SrAgAlSn<sub>2</sub> (I-4m2) | r2SCAN | principal EFG component V<sub>zz</sub> at the Sr site 1.26 ×10²¹ V/m² | η<sub>Q</sub>(Sr) 0.00 | Sr quadrupolar coupling constant C<sub>Q</sub> (absolute value) 9.31 MHz | frequency of the uppermost Sr NQR line 1.55 MHz | principal EFG component V<sub>zz</sub> at the Ag site -3.33 ×10²¹ V/m² | η<sub>Q</sub>(Ag) 0.00
C10H24N2NiO6 (C2) | r2SCAN+rVV10 shifted to the HSE06 gap | n<sub>∞</sub> 1.52 | high-frequency dielectric constant 2.32 | real refractive index (589 nm) 1.54 | Δn (long-wavelength limit) 0.052 | Δn(589 nm) 0.055 | V<sub>d</sub> 73
PbB2O3F2 (P31m) | r2SCAN | electron effective mass in the ab plane 1.2 m0 | effective mass of electrons along the crystallographic c axis 0.93 m0
CaLa<sub>2</sub>Au (Cmcm) | r2SCAN | bulk modulus B 31 GPa
Ca<sub>2</sub>AgIn (P4/mmm) | r2SCAN | λ<sub>dip</sub> (reflectance) 550 nm | dip reflectance 42 %
SrCuScTeS<sub>2</sub> (Cmcm) | r2SCAN with spin–orbit coupling | valence-band spin splitting 0.00 meV | linear spin-splitting coefficient for holes 0.00 eV Å | spin splitting Δ<sub>CB</sub> 0.00 meV | spin-splitting strength α in the conduction band 0.00 eV Å
La<sub>2</sub>NiTiS<sub>5</sub> (Cmc2<sub>1</sub>) | r2SCAN | net magnetic moment μ 0.0 μB/atom
LaGaSi<sub>2</sub> (P-3m1) | r2SCAN | principal EFG component V<sub>zz</sub> at the La site 0.10 ×10²¹ V/m² | η<sub>Q</sub>(La) 0.00 | La quadrupolar coupling constant C<sub>Q</sub> (absolute value) 0.484 MHz | frequency of the uppermost La NQR line 0.104 MHz | principal EFG component V<sub>zz</sub> at the Ga site 1.14 ×10²¹ V/m² | η<sub>Q</sub>(Ga) 0.00
La3AgGeS7 (P63) | r2SCAN | avg. Bader charge (Ag) 0.25 e | avg. Bader charge (La) 1.95 e | avg. Bader charge (Ge) 1.44 e | avg. Bader charge (S) -1.08 e
Li<sub>3</sub>InF<sub>6</sub> (P2<sub>1</sub>/c) | r2SCAN | electron effective mass m<sub>e</sub>* at 26° to [101] 0.73 m0 | electron effective mass m<sub>e</sub>* at 11° to [10−1] 0.74 m0 | b-axis electron effective mass 0.78 m0
Mg<sub>3</sub>In<sub>5</sub> (Cm) | r2SCAN | first-neighbor distance r(Mg–In) 2.87 Å | nearest-neighbour spacing d(In–In) 3.02 Å
Pt<sub>2</sub>S<sub>3</sub> (R-3m) | r2SCAN+rVV10 | elastic constant C<sub>11</sub> 202 GPa | elastic constant C<sub>12</sub> 68.6 GPa | elastic constant C<sub>13</sub> 32.2 GPa | elastic constant C<sub>33</sub> 39.9 GPa | elastic constant C<sub>44</sub> 31.1 GPa | elastic constant C<sub>14</sub> 16.0 GPa